Crystal	Space group	System	Functional	Conduction band minimum below the vacuum level [eV]
HfS2	R-3m	sheet, 1 layer	r²SCAN+D3(BJ)	5.05